We ran DFT-LDA on the CoPTe(010) surface in P21/c (film thickness 5.8 Å) and found that its ionisation energy is 4.97 eV.
When the (010) surface of GaAlS2Se in Cm (11.2 Å film) is calculated with r²SCAN, the ionisation energy is 6.31 eV.